We ran PET-MAD-S 1.6 (machine-learned potential) on Ir2ZnSi2 [P-3m1] (+1% biaxial strain in the (0001) plane) and found that its energy difference ΔE with respect to the unstrained lattice is 2.042 meV/atom and its average in-plane stress (tensile positive) is 2.220 GPa.
We ran Tersoff (force field) on hexagonal Ge₃Si [P6̄m2] (+1.5% strain applied along the [0001] axis) and found that its energy difference ΔE with respect to the unstrained lattice is 2.313 meV/atom and its uniaxial stress σ (positive in tension) is 2.288 GPa.
When hexagonal MoSeTe [P6̄m2] ((0001) plane strained biaxially by +2.4%) is calculated with rev-vdW-DF2 (remark: doubtful), the energy difference ΔE with respect to the unstrained lattice is 13.78 meV/atom.
We ran DFT-PBE on AlAs (-2% strain applied along the [111] axis) and found that its energy difference ΔE with respect to the unstrained lattice is 3.688 meV/atom and its uniaxial stress σ (positive in tension) is -2.473 GPa.
We ran DFT-PBEsol on tetragonal NbO₂ [I4₁/a] (-1.6% strain applied along the [001] axis) and found that its energy difference ΔE with respect to the unstrained lattice is 2.749 meV/atom and its uniaxial stress σ (positive in tension) is -4.598 GPa.
When rutile TiO₂ [P4₂/mnm] (shear strain of +3% between the [100] and [001] directions) is calculated with MACE-MPA-0 (machine-learned potential), the energy difference ΔE with respect to the unstrained lattice is 3.268 meV/atom and the shear stress σs is 3.269 GPa.
When tetragonal BaSrHf₂O₆ [P4/mmm] ((110) plane strained biaxially by -3%) is calculated with PET-OMAD-S (machine-learned potential), the energy difference ΔE with respect to the unstrained lattice is 27.61 meV/atom and the average in-plane stress (tensile positive) is -11.09 GPa.
We ran DFT-PBEsol on tetragonal Rb₂ClBr [P4/mmm] (+3% (001) biaxial strain, out-of-plane dimension fixed) and found that its energy difference ΔE with respect to the unstrained lattice is 8.341 meV/atom and its average in-plane stress (tensile positive) is 1.300 GPa.